When rhombohedral InGa2B2N5 (R3m, rhombohedral) (external pressure of 1.5 GPa) is calculated with DFT-r2SCAN (remark: without LO-TO splitting), the highest phonon wavenumber at q = 0 (without LO–TO splitting) is 1251 1/cm.
We ran DFT-PBEsol on orthorhombic Au2POF5 (Imm2, orthorhombic) (with the lattice vectors of Ag2POF5) (remark: without LO-TO splitting) and found that its highest phonon wavenumber at q = 0 (without LO–TO splitting) is 818 1/cm.
When monoclinic Ag2In2TeS3 (C2, monoclinic) is calculated with MACE-MPA-0 (machine-learned potential) (remark: without LO-TO splitting), the highest phonon wavenumber at q = 0 (without LO–TO splitting) is 286 1/cm.
When monoclinic K6Zn3O (C2/m, monoclinic) (with the lattice vectors of K6Hg3O) is calculated with DFT-r2SCAN (remark: without LO-TO splitting), the highest phonon wavenumber at q = 0 (without LO–TO splitting) is 282 1/cm.
We ran DFT-r2SCAN on rhombohedral YLuAl2O6 (R-3, rhombohedral) (with the lattice vectors of YScAl2O6) (remark: without LO-TO splitting) and found that its highest phonon wavenumber at q = 0 (without LO–TO splitting) is 743 1/cm.
We ran DFT-PBEsol on orthorhombic MnFe3Ni2Ge2 (Fmmm, orthorhombic) (remark: without LO-TO splitting) and found that its highest phonon wavenumber at q = 0 (without LO–TO splitting) is 305 1/cm.
We ran DFT-HSE06 on tetragonal Nb4Co3Ir (I4/mmm, tetragonal) (uniaxial [110] strain of -3%) (remark: without LO-TO splitting) and found that its highest phonon wavenumber at q = 0 (without LO–TO splitting) is 279 1/cm.
When tetragonal CuPS3 (P42/mnm, tetragonal) (uniaxial [001] strain of +1.2%) is calculated with r2SCAN+D4 (remark: without LO-TO splitting), the highest phonon wavenumber at q = 0 (without LO–TO splitting) is 571 1/cm.